First-principles data

We ran r²SCAN on NiPt2B in Pnma and found that its ρλ figure of merit along the worst transport axis is 15.1 ×10⁻¹⁶ Ω m² and its spin polarization P of the electric current is 2 %.
We ran r²SCAN on Zr4ZnC3 in P63/mmc and found that its ρλ figure of merit along the worst transport axis is 48.2 ×10⁻¹⁶ Ω m².
We ran r²SCAN on Dy4Ni10Ga21 in C2/m and found that its ρλ figure of merit along the worst transport axis is 71.4 ×10⁻¹⁶ Ω m².
When Sc3CuZn3 in Imm2, No. 44 is calculated with r²SCAN, the ρλ figure of merit along the worst transport axis is 37.7 ×10⁻¹⁶ Ω m² and the spin polarization P of the electric current is 13 %.
When La3PtGe3 in C2/m, No. 12 is calculated with r²SCAN, the ρλ figure of merit along the worst transport axis is 87.8 ×10⁻¹⁶ Ω m² and the spin polarization P of the electric current is -1 %.
When Y2Ir4SnGe3 in P-4m2 is calculated with r²SCAN, the ρλ figure of merit along the worst transport axis is 35.1 ×10⁻¹⁶ Ω m².
We ran r²SCAN on Zr2Ir5Ga in Pbam, No. 55 and found that its ρλ figure of merit along the worst transport axis is 28.2 ×10⁻¹⁶ Ω m².
We ran r²SCAN on V6WMo5 in Immm, No. 71 and found that its ρλ figure of merit along the worst transport axis is 7.65 ×10⁻¹⁶ Ω m².
We ran r²SCAN on Sc3Rh2Si4 in C2/m, No. 12 and found that its ρλ figure of merit along the worst transport axis is 47.4 ×10⁻¹⁶ Ω m².
When La2Rh4Sn3Sb in P-4m2 is calculated with r²SCAN, the ρλ figure of merit along the worst transport axis is 44.6 ×10⁻¹⁶ Ω m².
When Sr3Pd2As3 in Cmcm, No. 63 is calculated with r2SCAN+rVV10, the ρλ figure of merit along the worst transport axis is 106 ×10⁻¹⁶ Ω m².
We ran r²SCAN on Rh2Cm5O12 in C2/m and found that its ρλ figure of merit along the worst transport axis is 120 ×10⁻¹⁶ Ω m² and its spin polarization P of the electric current is 100 %.